With DFT (PBEsol), we obtain for Rb2TaSBr5 (space group I4mm) a V/N of 31.3 Å³/atom.

With DFT (PBEsol), we obtain for MgIrRuCoC (space group Pmmm) a bulk modulus B of 244 GPa.